DFT results

- aqueous cleavage of the Si-O bond of SiH3-OSiH3 (a cluster model of hydrogen silsesquioxane) by acid hydrolysis with H3O⁺, 1 M etchant, 3 more waters treated explicitly, associative channel: PBE0-D3(BJ)/SMD//B3LYP-D4 (remark: this method missed its lab check; probably too high, as the hydronium must stay beside the bond) complexation free energy at 25 °C (reactant complex minus separated reactants) 34.1 kJ mol⁻¹, ΔG(INT1, adduct) at 25 °C relative to separated reactants 71.5 kJ mol⁻¹, Gibbs energy ΔG of transition state 2 (transfer of hydrogen) relative to the infinitely separated reactants at 25 °C 69.4 kJ mol⁻¹, G_rel of intermediate 2 (adduct, 25 °C, reference: reactants at infinite separation) 68.5 kJ mol⁻¹, TS3 free energy vs. free reactants (H transfer with Si-O bond rupture, 25 °C) 69.1 kJ mol⁻¹, ΔG of the product complex vs. separated reactants (25 °C) 43.7 kJ mol⁻¹
- aqueous cleavage of the Si-O bond of Si(C2H5)(OH)2-OSiH3 (a cluster model of a low-k film or a silane's monolayer) by water (helped by H3PO4), 1 M etchant, 3 more waters treated explicitly, associative channel: ωB97M-V/SMD//B3LYP-D4 (remark: this method missed its lab check) complexation free energy at 25 °C (reactant complex minus separated reactants) 19.9 kJ mol⁻¹, Gibbs energy of activation Δ‡G for TS1 measured from the isolated reactants (formation of the Si-O bond, 25 °C) 74.6 kJ mol⁻¹, Gibbs free energy of the intermediate (adduct) relative to the separated reactants at 25 °C 72.5 kJ mol⁻¹, free energy of the second transition state (Si–O bond breaking and 2 hydrogen transfers) with respect to the isolated reactants at 25 °C 100.3 kJ mol⁻¹, ΔG of the product complex vs. separated reactants (25 °C) 48.1 kJ mol⁻¹
- aqueous Ge(SiH3)F2-SiH3 + HF2⁻ reaction (Ge–Si cleavage, SiGe cluster model), 1 M etchant, 3 more waters treated explicitly, associative channel: PBE0-D3(BJ)/SMD//B3LYP-D4 (remark: this method missed its lab check) complexation free energy at 25 °C (reactant complex minus separated reactants) 22.3 kJ mol⁻¹, Gibbs activation energy ΔG‡ of TS1 measured from the separate reactants (2 H transfers with formation of the Ge-O bond, 25 °C) 56.7 kJ mol⁻¹, ΔG(INT1, adduct) at 25 °C relative to separated reactants 37.3 kJ mol⁻¹, Gibbs energy of the second transition state relative to the separated reactants (Ge-F forms, Ge-O breaks and H transfer, 25 °C) 66.1 kJ/mol, G_rel of intermediate 2 (adduct, 25 °C, reference: reactants at infinite separation) 15.7 kJ mol⁻¹, Gibbs free energy of TS3 (Ge–F bond formation with H transfer) relative to the separated reactants at 25 °C 87.6 kJ mol⁻¹
- aqueous Si(OH)2F-OSiH3 + OH⁻ reaction (Si–O cleavage, SiO2 cluster model), 1 M etchant, 3 more waters treated explicitly, associative channel: r²SCAN-D4/SMD//B3LYP-D4 (remark: this method missed its lab check) complexation free energy at 25 °C (reactant complex minus separated reactants) -32.5 kJ mol⁻¹, Gibbs activation energy ΔG‡ of TS1 measured from the separate reactants (2 H transfers with formation of the Si-O bond, 25 °C) 19.8 kJ mol⁻¹, Gibbs free energy of the intermediate (adduct) relative to the separated reactants at 25 °C -25.4 kJ mol⁻¹, Gibbs free energy of TS2 (Si–O bond cleavage) relative to the separated reactants at 25 °C 0.2 kJ mol⁻¹, ΔG of the product complex vs. separated reactants (25 °C) -35.0 kJ mol⁻¹
- aqueous reaction of HF with SiH(OH)2–NHSiH3 (a molecular model of silicon nitride) to cleave the Si–N linkage, 1 M etchant, 3 more waters treated explicitly, associative channel: DLPNO-CCSD(T)/CBS//B3LYP-D4 plus ωB97M-V/SMD solvation (remark: this method missed its lab check) complexation free energy at 25 °C (reactant complex minus separated reactants) 25.3 kJ mol⁻¹, Gibbs energy of activation Δ‡G for TS1 measured from the isolated reactants (formation of the Si-F bond, 25 °C) 55.9 kJ mol⁻¹, Gibbs free energy of the intermediate (adduct) relative to the separated reactants at 25 °C -15.0 kJ mol⁻¹, Gibbs free energy of TS2 (Si–N bond cleavage) relative to the separated reactants at 25 °C -12.1 kJ mol⁻¹, ΔG of the product complex vs. separated reactants (25 °C) -37.5 kJ mol⁻¹
- hydrolytic cleavage of the germanium–oxygen bond of the SiGe model compound GeH2(SiH3)-OH by H3O⁺ in aqueous acid, 1 M etchant, 3 more waters treated explicitly, associative channel: ωB97M-V/C-PCM//B3LYP-D4 (remark: this method missed its lab check) complexation free energy at 25 °C (reactant complex minus separated reactants) 22.7 kJ mol⁻¹, Gibbs free energy difference ΔG at 25 °C of transition state 1 (Ge-O formation accompanied by H transfer) with respect to the sum of the isolated reactants 32.3 kJ mol⁻¹, Gibbs free energy of the intermediate (adduct) relative to the separated reactants at 25 °C 17.1 kJ mol⁻¹, ΔG of the product complex vs. separated reactants (25 °C) 22.7 kJ mol⁻¹
- aqueous oxidation of the Si-C bond of Si(OSiH3)3-CH3 (a cluster model of a low-k organosilicate) by HO2⁻, with 3 extra water molecules treated explicitly, 1 mol L⁻¹ etchant, oxidation via a multistep mechanism: ωB97M-V/SMD//B3LYP-D4 (remark: this method missed its lab check) complexation free energy at 25 °C (reactant complex minus separated reactants) 28.2 kJ mol⁻¹, Gibbs energy of activation Δ‡G for TS1 measured from the isolated reactants (formation of the Si-O bond, 25 °C) 45.9 kJ mol⁻¹, Gibbs free energy of the intermediate (adduct) relative to the separated reactants at 25 °C 19.3 kJ mol⁻¹, ΔG of the product complex vs. separated reactants (25 °C) -335.5 kJ mol⁻¹
- the aqueous cleavage of the Si-C bond of SiF3-CH3 (a cluster model of a low-k organosilicate) by HF2⁻, 4 further explicit waters, etchant at 1 mol/L, associative path: PBE0-D3(BJ)/SMD//B3LYP-D4 (remark: this method missed its lab check) complexation free energy at 25 °C (reactant complex minus separated reactants) 28.6 kJ mol⁻¹, Gibbs energy of activation Δ‡G for TS1 measured from the isolated reactants (formation of the Si-F bond, 25 °C) 40.5 kJ mol⁻¹, ΔG(INT1, adduct) at 25 °C relative to separated reactants 6.1 kJ mol⁻¹, G_rel of the second TS (H transfer and Si–F bond formation, 25 °C, zero at the isolated reactants) 39.5 kJ mol⁻¹, G_rel of intermediate 2 (adduct, 25 °C, reference: reactants at infinite separation) 33.8 kJ mol⁻¹, Gibbs energy of the third transition state relative to the separated reactants (Si-C breaks and 3 H transfers, 25 °C) 115.2 kJ/mol
- the aqueous cleavage of the Si-N bond of Si(NH2)3-NH2 (a cluster model of silicon nitride) by H2O2 (keeping its O-O bond), 3 further explicit waters, etchant at 1 mol/L, associative path: r²SCAN-D4/SMD//B3LYP-D4 (remark: this method missed its lab check) complexation free energy at 25 °C (reactant complex minus separated reactants) -1.6 kJ mol⁻¹, Gibbs energy of activation Δ‡G for TS1 measured from the isolated reactants (formation of the Si-O bond, 25 °C) 40.4 kJ mol⁻¹, Gibbs free energy of the intermediate (adduct) relative to the separated reactants at 25 °C -19.0 kJ mol⁻¹, Gibbs free energy of TS2 (Si–N bond cleavage) relative to the separated reactants at 25 °C -3.1 kJ mol⁻¹, ΔG of the product complex vs. separated reactants (25 °C) -73.0 kJ mol⁻¹
- B(OH)2-OSi(OH)3 + H3O⁺ acid hydrolysis reaction in water (B-O cleavage, borosilicate glass cluster model), no further explicit waters, etchant at 1 mol/L, associative path: DLPNO-CCSD(T)/CBS//B3LYP-D4 plus ωB97M-V/SMD solvation (remark: this method missed its lab check; with so few waters the separated reactants lie too high, so the etchant seems too reactive) complexation free energy at 25 °C (reactant complex minus separated reactants) -5.8 kJ mol⁻¹, Gibbs energy of activation Δ‡G for TS1 measured from the isolated reactants (formation of the B-O bond, 25 °C) 74.3 kJ mol⁻¹, Gibbs free energy of the intermediate (adduct) relative to the separated reactants at 25 °C 57.3 kJ mol⁻¹, ΔG of the product complex vs. separated reactants (25 °C) 20.1 kJ mol⁻¹
- reaction of HF with B(OH)2–OB(OH)2 (model compound for B2O3) that cleaves the B–O linkage in aqueous solution, 1 M etchant, 3 more waters treated explicitly, associative channel: r²SCAN-D4/SMD//B3LYP-D4 (remark: this method missed its lab check) complexation free energy at 25 °C (reactant complex minus separated reactants) 14.6 kJ mol⁻¹, Gibbs free energy difference ΔG at 25 °C of transition state 1 (B-F formation accompanied by H transfer) with respect to the sum of the isolated reactants 41.8 kJ mol⁻¹, ΔG(INT1, adduct) at 25 °C relative to separated reactants 12.8 kJ mol⁻¹, G_rel of intermediate 2 (adduct, 25 °C, reference: reactants at infinite separation) 26.8 kJ mol⁻¹, G(TS3, B-O breaking) − ΣG(isolated reactants) at 25 °C 30.9 kJ mol⁻¹, ΔG of the product complex vs. separated reactants (25 °C) 11.5 kJ mol⁻¹
- aqueous cleavage of the Si-O bond of Si(CH3)(OH)2-OSiH3 (a cluster model of a low-k organosilicate) by HF with acetic acid, 3 additional explicit water molecules, 1 M preassociated etchant, associative pathway: ωB97M-V/SMD//B3LYP-D4 (remark: this method missed its lab check) complexation free energy at 25 °C (reactant complex minus separated reactants) 19.2 kJ mol⁻¹, Gibbs energy of activation Δ‡G for TS1 measured from the isolated reactants (formation of the Si-F bond, 25 °C) 59.0 kJ mol⁻¹, ΔG(INT1, adduct) at 25 °C relative to separated reactants 49.7 kJ mol⁻¹, G_rel of intermediate 2 (adduct, 25 °C, reference: reactants at infinite separation) 24.8 kJ mol⁻¹, ΔG‡(TS3) relative to separated reactants (Si–O scission + 2 H transfers, 25 °C) 55.1 kJ mol⁻¹, ΔG of the product complex vs. separated reactants (25 °C) 7.7 kJ mol⁻¹
- aqueous-phase attack of the NH2O⁻ ion that cleaves the Si–N bond of Si(NHSiH3)2F-NHSiH3 (a cluster representing silicon nitride), 1 M etchant, 3 more waters treated explicitly, associative channel: ωB97M-V/SMD//B3LYP-D4 (remark: this method missed its lab check) complexation free energy at 25 °C (reactant complex minus separated reactants) 16.2 kJ mol⁻¹, ΔG(INT1, adduct) at 25 °C relative to separated reactants -26.8 kJ mol⁻¹, G_rel of intermediate 2 (adduct, 25 °C, reference: reactants at infinite separation) 22.4 kJ mol⁻¹, G(TS3, Si-N breaking) − ΣG(isolated reactants) at 25 °C 32.9 kJ mol⁻¹, ΔG of the product complex vs. separated reactants (25 °C) -55.6 kJ mol⁻¹
- aqueous cleavage of the Si-N bond of Si(NH2)3-NH2 (a cluster model of silicon nitride) by NH2OH (by its O), 1 M etchant, 3 more waters treated explicitly, associative channel: ωB97M-V/C-PCM//B3LYP-D4 (remark: this method missed its lab check) complexation free energy at 25 °C (reactant complex minus separated reactants) 28.0 kJ mol⁻¹, Gibbs energy of activation Δ‡G for TS1 measured from the isolated reactants (formation of the Si-O bond, 25 °C) 76.5 kJ mol⁻¹, Gibbs free energy of the intermediate (adduct) relative to the separated reactants at 25 °C 17.4 kJ mol⁻¹, Gibbs free energy of TS2 (Si–N bond cleavage) relative to the separated reactants at 25 °C 12.7 kJ mol⁻¹, ΔG of the product complex vs. separated reactants (25 °C) -32.7 kJ mol⁻¹
- the aqueous cleavage of the Si-O bond of Si(OH)3-OH by H2O2 (keeping its O-O bond), 3 further explicit waters, etchant at 1 mol/L, associative path: r²SCAN-D4/SMD//B3LYP-D4 (remark: this method missed its lab check) complexation free energy at 25 °C (reactant complex minus separated reactants) 11.2 kJ mol⁻¹, ΔG(INT1, adduct) at 25 °C relative to separated reactants 60.2 kJ mol⁻¹, G_rel of intermediate 2 (adduct, 25 °C, reference: reactants at infinite separation) 56.0 kJ mol⁻¹, Gibbs free energy of the third intermediate (adduct) relative to the separated reactants at 25 °C 54.8 kJ mol⁻¹, G(TS3, Si-O breaking) − ΣG(isolated reactants) at 25 °C 61.3 kJ mol⁻¹, ΔG of the product complex vs. separated reactants (25 °C) 21.5 kJ mol⁻¹
- cleavage of the B–F bond of [B(OH)3-F]⁻ by OH⁻ in water, microsolvated by 3 additional H2O, c(etchant) = 1 mol/L, dissociative path: PBE0-D3(BJ)/SMD//B3LYP-D4 (remark: this method missed its lab check; continuum solvation is poor at so high a charge) complexation free energy at 25 °C (reactant complex minus separated reactants) 35.8 kJ mol⁻¹, Gibbs energy of the first transition state relative to the separated reactants (B-F breaks, 25 °C) 51.9 kJ/mol, G_rel of the intermediate (bond cleaved without replacement, T = 25 °C, isolated reactants as zero) 14.4 kJ mol⁻¹, G_rel of the second TS (H transfer and B–O bond formation, 25 °C, zero at the isolated reactants) 56.2 kJ mol⁻¹, ΔG of the product complex vs. separated reactants (25 °C) 2.8 kJ mol⁻¹
- aqueous cleavage of the Si-O bond of Si(CH2Cl)(OH)2-OSiH3 (a cluster model of a low-k film or a silane's monolayer) by HF, 1 M etchant, 3 more waters treated explicitly, associative channel: DLPNO-CCSD(T)/CBS//B3LYP-D4 plus ωB97M-V/SMD solvation (remark: this method missed its lab check) complexation free energy at 25 °C (reactant complex minus separated reactants) 26.1 kJ mol⁻¹, Gibbs activation energy ΔG‡ of TS1 measured from the separate reactants (2 H transfers with formation of the Si-F bond, 25 °C) 65.7 kJ mol⁻¹, ΔG(INT1, adduct) at 25 °C relative to separated reactants 58.3 kJ mol⁻¹, G_rel of intermediate 2 (adduct, 25 °C, reference: reactants at infinite separation) 49.6 kJ mol⁻¹, ΔG of the product complex vs. separated reactants (25 °C) 15.2 kJ mol⁻¹
- oxidative reaction of H2O2 with the Ge–H bond of GeH2(SiH3)–H (a molecular model of SiGe) in aqueous medium, microsolvated by 3 additional waters, 1 mol/L etchant, concerted oxidation: LC-ωPBE-D3(BJ)/SMD//B3LYP-D4 (remark: this method missed its lab check) complexation free energy at 25 °C (reactant complex minus separated reactants) 28.2 kJ mol⁻¹, transition-state free energy at 25 °C referenced to infinitely separated reactants (Ge–O and H–O bonds formed, Ge–H and O–O bonds broken, 4 H transferred) 191.9 kJ mol⁻¹, ΔG of the product complex vs. separated reactants (25 °C) -336.7 kJ mol⁻¹
- aqueous cleavage of the In-O bond of [In(OH)3-OSi(OH)3]⁻ (a cluster model of a silicate of In) by acid hydrolysis with H3O⁺, 1 M etchant, +3 explicit H2O, hydrolytic cleavage: ωB97M-V/C-PCM//B3LYP-D4 (remark: this method missed its lab check; includes the metal's uptake of water; the metal may hold too few waters; forms with a further bridge, which can be much lower, were left out) complexation free energy at 25 °C (reactant complex minus separated reactants) -72.1 kJ mol⁻¹, Gibbs free energy of activation for In–O bond cleavage at 25 °C relative to the separated reactants -25.1 kJ mol⁻¹, ΔG of the product complex vs. separated reactants (25 °C) -52.0 kJ mol⁻¹
- aqueous SiF3-OSiH3 + HF2⁻ reaction (Si–O cleavage, SiO2 cluster model), 1 M etchant, 3 more waters treated explicitly, associative channel: PBE0-D3(BJ)/SMD//B3LYP-D4 (remark: this method missed its lab check) complexation free energy at 25 °C (reactant complex minus separated reactants) 30.4 kJ mol⁻¹, ΔG(INT1, adduct) at 25 °C relative to separated reactants -15.2 kJ mol⁻¹, G_rel of TS2 (Si–F forming, 2 × H transfer, 25 °C, zero at isolated reactants) 9.4 kJ mol⁻¹, G_rel of intermediate 2 (adduct, 25 °C, reference: reactants at infinite separation) -20.9 kJ mol⁻¹, Gibbs free energy of the third intermediate (adduct) relative to the separated reactants at 25 °C -28.2 kJ mol⁻¹, G_rel of the 4th TS (Si–O bond-breaking step, 25 °C, separated reactants as reference) -5.8 kJ mol⁻¹
- the aqueous cleavage of the Si-O bond of Si(OSiH3)3-OH (a cluster model of SiO2) by acetic acid, 3 further explicit waters, etchant at 1 mol/L, associative path: r²SCAN-D4/SMD//B3LYP-D4 (remark: this method missed its lab check) complexation free energy at 25 °C (reactant complex minus separated reactants) 11.6 kJ mol⁻¹, Gibbs free energy difference ΔG at 25 °C of transition state 1 (Si-O formation accompanied by H transfer) with respect to the sum of the isolated reactants 53.3 kJ mol⁻¹, Gibbs free energy of the intermediate (adduct) relative to the separated reactants at 25 °C 54.5 kJ mol⁻¹, Gibbs free energy of TS2 (Si–O bond cleavage) relative to the separated reactants at 25 °C 66.5 kJ mol⁻¹, ΔG of the product complex vs. separated reactants (25 °C) 44.7 kJ mol⁻¹
- the aqueous oxidation of the Si-Si bond of SiH2(OH)-SiH2SiH3 (a cluster model of silicon) by peracetic acid, 3 further explicit waters, etchant at 1 mol/L, multistep oxidation: LC-ωPBE-D3(BJ)/SMD//B3LYP-D4 (remark: this method missed its lab check) complexation free energy at 25 °C (reactant complex minus separated reactants) 17.7 kJ mol⁻¹, Gibbs activation energy ΔG‡ of TS1 measured from the separate reactants (3 H transfers with formation of the Si-O bond, 25 °C) 74.8 kJ mol⁻¹, Gibbs free energy of the intermediate (adduct) relative to the separated reactants at 25 °C 73.2 kJ mol⁻¹, G_rel of TS2 (Si–O formation, Si–Si and O–O scission, 25 °C, zero at isolated reactants) 103.4 kJ mol⁻¹, ΔG of the product complex vs. separated reactants (25 °C) -502.7 kJ mol⁻¹
- NH3-assisted hydrolysis of the Si–C bond in Si(OSiH3)3-CH3 (a low-k organosilicate cluster model) in aqueous solution, 1 M etchant, 3 more waters treated explicitly, associative channel: r²SCAN-D4/SMD//B3LYP-D4 (remark: this method missed its lab check) complexation free energy at 25 °C (reactant complex minus separated reactants) 32.2 kJ mol⁻¹, Gibbs free energy difference ΔG at 25 °C of transition state 1 (Si-O formation accompanied by H transfer) with respect to the sum of the isolated reactants 62.4 kJ mol⁻¹, Gibbs free energy of the intermediate (adduct) relative to the separated reactants at 25 °C 54.6 kJ mol⁻¹, free energy of the second transition state (Si–C bond breaking and hydrogen transfer) relative to the isolated reactants at 25 °C 157.1 kJ mol⁻¹, ΔG of the product complex vs. separated reactants (25 °C) -81.9 kJ mol⁻¹
- aqueous-phase Si–F hydrolysis of Si(OH)3-F by H2O, associative pathway in pure water, 3 extra explicit H2O: PBE0-D3(BJ)/SMD//B3LYP-D4 (remark: this method missed its lab check) complexation free energy at 25 °C (reactant complex minus separated reactants) 1.9 kJ mol⁻¹, Gibbs activation energy ΔG‡ of TS1 measured from the separate reactants (2 H transfers with formation of the Si-O bond, 25 °C) 53.4 kJ mol⁻¹, Gibbs free energy of the intermediate (adduct) relative to the separated reactants at 25 °C 41.6 kJ mol⁻¹, Gibbs free energy of TS2 (Si–F bond cleavage) relative to the separated reactants at 25 °C 74.8 kJ mol⁻¹, ΔG of the product complex vs. separated reactants (25 °C) 19.1 kJ mol⁻¹
- the aqueous cleavage of the Si-O bond of SiF2-O in the ring SiF2O(SiH2O) (a cluster model of strained SiO2) by OH⁻, 3 further explicit waters, etchant at 1 mol/L, associative path: ωB97M-V/SMD//B3LYP-D4 (remark: this method missed its lab check) complexation free energy at 25 °C (reactant complex minus separated reactants) 36.1 kJ mol⁻¹, Gibbs free energy of the intermediate (adduct) relative to the separated reactants at 25 °C -120.6 kJ mol⁻¹, Gibbs free energy of TS2 (Si–O bond cleavage) relative to the separated reactants at 25 °C -114.1 kJ mol⁻¹, ΔG of the product complex vs. separated reactants (25 °C) -179.1 kJ mol⁻¹
- the aqueous cleavage of the Si-N bond of Si(NH2)3-NH2 (a cluster model of silicon nitride) by HF with H3PO4, 3 further explicit waters, etchant at 1 mol/L, its parts already together, associative path: ωB97M-V/C-PCM//B3LYP-D4 (remark: this method missed its lab check) complexation free energy at 25 °C (reactant complex minus separated reactants) -25.9 kJ mol⁻¹, Gibbs energy of activation Δ‡G for TS1 measured from the isolated reactants (formation of the Si-F bond, 25 °C) 12.5 kJ mol⁻¹, ΔG(INT1, adduct) at 25 °C relative to separated reactants -77.3 kJ mol⁻¹, G_rel of intermediate 2 (adduct, 25 °C, reference: reactants at infinite separation) -61.7 kJ mol⁻¹, Gibbs free energy of TS3 (Si–O bond formation with H transfer) relative to the separated reactants at 25 °C -39.8 kJ mol⁻¹, Gibbs free energy of the third intermediate (adduct) relative to the separated reactants at 25 °C -116.8 kJ mol⁻¹
- OH⁻-induced rupture of the Ge–H bond of Ge(OH)3-H in aqueous media, 1 M etchant, 3 more waters treated explicitly, associative channel: LC-ωPBE-D3(BJ)/SMD//B3LYP-D4 (remark: this method missed its lab check) complexation free energy at 25 °C (reactant complex minus separated reactants) 12.5 kJ mol⁻¹, Gibbs free energy difference ΔG at 25 °C of transition state 1 (Ge-O formation accompanied by H transfer) with respect to the sum of the isolated reactants 36.6 kJ mol⁻¹, ΔG(INT1, adduct) at 25 °C relative to separated reactants 15.8 kJ mol⁻¹, Gibbs free energy of TS2 (Ge–H bond cleavage) relative to the separated reactants at 25 °C 100.8 kJ mol⁻¹, ΔG(IM2) relative to isolated reactants (bond cleaved, new group on central atom, T = 25 °C) 88.1 kJ mol⁻¹, free energy of the H-transfer transition state TS3 relative to the isolated reactants at 25 °C 92.4 kJ mol⁻¹
- aqueous cleavage of the Si-N bond of Si(OH)2-NH in the ring Si(OH)2NH(SiH2NH)3 (a cluster model of silicon nitride) by HF with H3O⁺, 3 additional explicit water molecules, 1 M preassociated etchant, associative pathway: PBE0-D3(BJ)/SMD//B3LYP-D4 (remark: this method missed its lab check) complexation free energy at 25 °C (reactant complex minus separated reactants) 5.5 kJ mol⁻¹, Gibbs free energy difference ΔG at 25 °C of transition state 1 (Si-F formation accompanied by H transfer) with respect to the sum of the isolated reactants 27.3 kJ mol⁻¹, Gibbs free energy of the intermediate (adduct) relative to the separated reactants at 25 °C -6.1 kJ mol⁻¹, Gibbs free energy of TS2 (Si–N bond cleavage) relative to the separated reactants at 25 °C 3.3 kJ mol⁻¹, ΔG of the product complex vs. separated reactants (25 °C) -70.2 kJ mol⁻¹
- the aqueous cleavage of the B-N bond of B(OH)2-NHBH2 (a cluster model of boron nitride) by F⁻, 3 further explicit waters, etchant at 1 mol/L, associative path: LC-ωPBE-D3(BJ)/SMD//B3LYP-D4 (remark: this method missed its lab check) complexation free energy at 25 °C (reactant complex minus separated reactants) 30.0 kJ mol⁻¹, Gibbs energy of activation Δ‡G for TS1 measured from the isolated reactants (formation of the B-F bond, 25 °C) 57.6 kJ mol⁻¹, Gibbs free energy of the intermediate (adduct) relative to the separated reactants at 25 °C 34.6 kJ mol⁻¹, relative Gibbs energy of TS2 (B-N cleavage and H transfer, 25 °C, separated reactants = 0) 119.8 kJ mol⁻¹, ΔG of the product complex vs. separated reactants (25 °C) -3.4 kJ mol⁻¹
- acid hydrolysis of the Si–N bond in SiH2(NH2)-NHSiH3 (a cluster model of H-rich nitride or polysilazane) by H3O⁺ in aqueous solution, 1 M etchant, 3 more waters treated explicitly, associative channel: PBE0-D3(BJ)/SMD//B3LYP-D4 (remark: this method missed its lab check) complexation free energy at 25 °C (reactant complex minus separated reactants) -10.8 kJ mol⁻¹, ΔG(INT1, adduct) at 25 °C relative to separated reactants -20.0 kJ mol⁻¹, G_rel of intermediate 2 (adduct, 25 °C, reference: reactants at infinite separation) -11.2 kJ mol⁻¹, free energy of the H-transfer transition state TS3 relative to the isolated reactants at 25 °C -6.3 kJ mol⁻¹, Gibbs free energy of the third intermediate (adduct) relative to the separated reactants at 25 °C -48.3 kJ mol⁻¹, ΔG of the product complex vs. separated reactants (25 °C) -60.2 kJ mol⁻¹
- the aqueous cleavage of the Ge-O bond of GeH3-OH by F⁻, 3 further explicit waters, etchant at 1 mol/L, associative path: LC-ωPBE-D3(BJ)/SMD//B3LYP-D4 (remark: this method missed its lab check) complexation free energy at 25 °C (reactant complex minus separated reactants) 31.1 kJ mol⁻¹, Gibbs free energy of the intermediate (adduct) relative to the separated reactants at 25 °C 45.4 kJ mol⁻¹, ΔG of the product complex vs. separated reactants (25 °C) 45.7 kJ mol⁻¹
- reaction of H3PO4 with SiF3–OSi(OH)F2 (model compound for SiO2) that cleaves the Si–O linkage in aqueous solution, 1 M etchant, 3 more waters treated explicitly, associative channel: r²SCAN-D4/SMD//B3LYP-D4 (remark: this method missed its lab check) complexation free energy at 25 °C (reactant complex minus separated reactants) -4.0 kJ mol⁻¹, ΔG(INT1, adduct) at 25 °C relative to separated reactants -18.0 kJ mol⁻¹, ΔG_TS2 relative to the free reactants (Si-O bond forming, T = 25 °C) 6.4 kJ mol⁻¹, G_rel of intermediate 2 (adduct, 25 °C, reference: reactants at infinite separation) 6.3 kJ mol⁻¹, TS3 free energy vs. free reactants (H transfer with Si-O bond rupture, 25 °C) 31.6 kJ mol⁻¹, ΔG of the product complex vs. separated reactants (25 °C) 15.3 kJ mol⁻¹